A Zn atom (bonded to 3 O; to 4 O without the defect; 1.75 Å from the defect) at an O vacancy (charge 0; the missing O was bonded to 1 In, 1 Ga and 2 Zn; nearest metals In at 1.6 Å, Zn at 1.8 Å, Ga at 2.3 Å, Zn at 2.8 Å and Ga at 3.4 Å) in amorphous InGaZnO<sub>4</sub> generated with a cooling rate of 270 K/ps was studied in LAK on r2SCAN geometries (remark: such values missed their lab check; a learned potential made the glass), where its C_Q (e²qQ/h) of ⁶⁷Zn equals -23.3 MHz.